Computed values

Formula	Space group	Case	Method	Result
HgBa	#221	(211) surface	r2SCAN meta-GGA	work function φ 2.4 eV
NbPt	P4/nmm	(001) surface	r2SCAN meta-GGA	work function φ 4.6 eV
GaHgS$_2$Cl	#36	(010) surface	r²SCAN+rVV10	ionization energy (IE) calculated with a semilocal XC functional 7.17 eV; semilocal electron affinity χ = E$_{vac}$ − E$_C$ 5.58 eV
BaCu4O4	P4/nbm	-	r2SCAN meta-GGA	D$_{calc}$ 5.68 g cm⁻³; energy above the convex hull of competing phases 66 meV atom⁻¹; cohesive energy per atom 4.33 eV per atom; D(E$_F$) 0.41 per eV per atom